Computed values

BaCa3Se4 (P-6m2, #187) / hybrid DFT (HSE06) / calculated minimum direct band gap 2.89 eV